DFT results

transition-state theory on optB88-vdW//r²SCAN+rVV10 run on bare Ru(0001), reaction C6H13S* → C6H12 + SH* at a full inhibitor layer of hexanethiol (bound by HexSH → C6H13S* + ½ H2; 5.7 per nm²), 1.57 nm² cell (remark: r2SCAN+rVV10 missed its lab check on layers' densities and losses; other bonds change too; with estimated vibrations) finished: decadic logarithm of the rate constant for release of the gaseous product from the surface in s⁻¹ at 250 °C = 10.9
transition-state theory on r²SCAN+rVV10 run on amorphous SiO2 with 4.1 OH per nm², reaction C2H3O2* + H* → AcOH at a full inhibitor layer of acetic acid (bound by AcOH + OH* → C2H3O2* + H2O; 3.4 per nm²), 1.45 nm² cell (remark: this method missed its lab check on layers' densities and losses; one patch of a glass that a learned potential made; the slab has a lower form) finished: decadic logarithm of the rate constant for release of the gaseous product from the surface in s⁻¹ at 250 °C = 10.2
transition-state theory on HSE06-D3(BJ)//r²SCAN+rVV10 run on Si(100)-(2×1) with two H per dimer, one on each dimer atom, reaction Si-H* + Hacac → Si-acac* + H2 (Hacac = acetylacetone (enol)), lateral cell area 1.18 nm², under 10 Pa of gas (remark: not checked against measurements) finished: decadic logarithm of the rate constant for release of the gaseous product from the surface in s⁻¹ at 250 °C = 12.4
transition-state theory on r²SCAN+rVV10 run on a-Si3N4 slab terminated by NH2 (4.3 nm⁻²) and NH (4.3 nm⁻²), reaction N-H* + Ru(EtCp)(NC4H4) → N-Ru(EtCp)* + pyrrole (Ru(EtCp)(NC4H4) = (ethylcyclopentadienyl)(pyrrolyl)ruthenium) at a full inhibitor layer of acetic acid (bound by AcOH + NH2* → C2H3O2* + NH3; 4.3 per nm²), lateral cell area 1.16 nm², under 10 Pa of gas (remark: not checked against measurements; its edge-sharing tetrahedra may be unusually reactive; one patch of a glass that a learned potential made; the slab has a lower form; with estimated vibrations) finished: decadic logarithm of the rate constant for release of the gaseous product from the surface in s⁻¹ at 250 °C = 8.5, lg of the reactive collision probability at the surface at 250 °C = -19.0
transition-state theory on r²SCAN+rVV10 run on amorphous Al2O3 with 7.2 OH per nm², reaction O-H* + AlMe3 → O-AlMe2* + CH4 (AlMe3 = trimethylaluminium) at a full inhibitor layer of bis(dimethylamino)dimethylsilane (bound by SiMe2(NMe2)2 + H* → SiC4H12N* + C2H7N; 1.8 per nm²), 1.11 nm² cell, gas at 10 Pa (remark: not checked against measurements; one patch of a glass that a learned potential made; the slab has a lower form; with estimated vibrations) finished: decadic logarithm of the rate constant for release of the gaseous product from the surface in s⁻¹ at 250 °C = 12.0, lg of the reactive collision probability at the surface at 250 °C = -1.2
transition-state theory on optB88-vdW//r²SCAN+rVV10 run on Ge(100)-(2×1) with two H per dimer, one on each dimer atom, reaction Ge-H* + SiH3Me → Ge-SiH2Me* + H2 (SiH3Me = methylsilane), lateral cell area 1.28 nm², under 10 Pa of gas (remark: not checked against measurements; other bonds change too) finished: decadic logarithm of the rate constant for release of the gaseous product from the surface in s⁻¹ at 250 °C = 12.6
transition-state theory on r²SCAN+rVV10 run on OH-terminated amorphous HfO2 (6.7 OH nm⁻²), reaction C5HF6O2* + H* → Hhfac at a full inhibitor layer of hexafluoroacetylacetone (enol) (bound by Hhfac + OH* → C5HO2F6* + H2O; 2.5 per nm²), cell footprint 1.19 nm² (remark: this method missed its lab check on layers' densities and losses; one patch of a glass that a learned potential made) finished: decadic logarithm of the rate constant for release of the gaseous product from the surface in s⁻¹ at 250 °C = 13.0
transition-state theory on ωB97M-V//r²SCAN+rVV10 run on Si0.5Ge0.5(100)-2×1 surface with one hydrogen atom bonded to each end of every dimer, reaction Si-H* + aniline → Si-NHPh* + H2, lateral cell area 1.22 nm², under 10 Pa of gas (remark: not checked against measurements; one random arrangement of the alloy) finished: decadic logarithm of the rate constant for release of the gaseous product from the surface in s⁻¹ at 250 °C = 12.7
transition-state theory on optB88-vdW//r²SCAN+rVV10 run on Cu2O(100) with 5.6 bridging OH per nm² (a model of copper's native oxide), reaction O-H* + CoCp2 → O-Co(C5H5)* + CpH (CoCp2 = bis(cyclopentadienyl)cobalt), 1.43 nm² cell, gas at 10 Pa (remark: not checked against measurements; its electronic state is in doubt) finished: decadic logarithm of the rate constant for release of the gaseous product from the surface in s⁻¹ at 250 °C = 12.3
transition-state theory on r²SCAN+rVV10 run on clean (110) facet of Mo, reaction [C6H5N]H* + TaCl5 → [C6H5N]TaCl4* + HCl at a full inhibitor layer of aniline (bound by aniline → C6H6N* + ½ H2; 2.6 per nm²), lateral cell area 1.54 nm², under 10 Pa of gas (remark: not checked against measurements; with estimated vibrations) finished: decadic logarithm of the rate constant for release of the gaseous product from the surface in s⁻¹ at 400 °C = 12.3, lg of the reactive collision probability at the surface at 400 °C = -6.7
transition-state theory on ωB97M-V//r²SCAN+rVV10 run on amorphous TiO2 with 4.1 OH per nm², reaction O-[C3H9Si]* + HfCl4 → O-HfCl3* + [C3H9Si]Cl at a full inhibitor layer of (dimethylamino)trimethylsilane (bound by SiMe3(NMe2) + H* → SiC3H9* + C2H7N; 3.4 per nm²), 1.46 nm² cell, gas at 10 Pa (remark: not checked against measurements; includes a rearrangement of the surface; one patch of a glass that a learned potential made; with estimated vibrations) finished: decadic logarithm of the rate constant for release of the gaseous product from the surface in s⁻¹ at 250 °C = 12.7
transition-state theory on r²SCAN+rVV10 run on OH-terminated a-WO3 (4.1 OH/nm²) as a model for tungsten native oxide, reaction C4H9S* → C4H8 + S* + H* at a full inhibitor layer of butanethiol (bound by BuSH + OH* → C4H9S* + H2O; 4.1 per nm²), cell footprint 1.46 nm² (remark: this method missed its lab check on layers' densities and losses; one patch of a glass that a learned potential made) finished: decadic logarithm of the rate constant for release of the gaseous product from the surface in s⁻¹ at 250 °C = 12.8
transition-state theory on optB88-vdW//r²SCAN+rVV10 run on clean (110) facet of W, reaction [C2H3O2]* + Ru(tmm)(CO)3 → [C2H3O2]Ru(tmm)(CO)2* + CO (Ru(tmm)(CO)3 = tricarbonyl(trimethylenemethane)ruthenium) at a full inhibitor layer of acetic acid (bound by AcOH → C2H3O2* + ½ H2; 7.4 per nm²), lateral cell area 1.48 nm², under 10 Pa of gas (remark: not checked against measurements; with estimated vibrations) finished: decadic logarithm of the rate constant for release of the gaseous product from the surface in s⁻¹ at 250 °C = 12.6
transition-state theory on r²SCAN+rVV10 run on clean (100)-oriented TiN surface, reaction C6H9* + H2O → hexyne + OH* at a full inhibitor layer of 3-hexyne (bound by hexyne → C6H9* + ½ H2; 2.8 per nm²), lateral cell area 1.78 nm², under 10 Pa of gas (remark: this method missed its lab check on layers' densities and losses) finished: decadic logarithm of the rate constant for release of the gaseous product from the surface in s⁻¹ at 250 °C = 7.0, lg of the reactive collision probability at the surface at 250 °C = 0.0
transition-state theory on r²SCAN+rVV10 run on OH-terminated amorphous Ta2O5 (4.7 OH nm⁻²), reaction C4H9S* + H2 → BuSH + H* at a full inhibitor layer of butanethiol (bound by BuSH + OH* → C4H9S* + H2O; 3.1 per nm²), lateral cell area 1.27 nm², under 10 Pa of gas (remark: this method missed its lab check on layers' densities and losses; one patch of a glass that a learned potential made; the slab has a lower form) finished: decadic logarithm of the rate constant for release of the gaseous product from the surface in s⁻¹ at 250 °C = 11.0, lg of the reactive collision probability at the surface at 250 °C = -13.8
transition-state theory on optB88-vdW//r²SCAN+rVV10 run on AlN(0001) with every outermost Al atom capped, 75% by NH2 and 25% by NH3, reaction N-H* + Ru(acac)2(CO)2 → N-Ru(acac)(CO)2* + Hacac (Ru(acac)2(CO)2 = bis(acetylacetonato)dicarbonylruthenium), lateral cell area 1.00 nm², under 10 Pa of gas (remark: not checked against measurements; the polar slab has an unscreened field) finished: decadic logarithm of the rate constant for release of the gaseous product from the surface in s⁻¹ at 250 °C = 12.1
transition-state theory on r²SCAN+rVV10 run on hydroxylated (-111) surface of monoclinic ZrO2, with 4.5 bridging OH groups per nm², reaction C2H5O* → C2H4 + O* + H* at a full inhibitor layer of ethanol (bound by EtOH + OH* → C2H5O* + H2O; 4.5 per nm²), cell footprint 1.33 nm² (remark: this method missed its lab check on layers' densities and losses) finished: decadic logarithm of the rate constant for release of the gaseous product from the surface in s⁻¹ at 250 °C = 12.9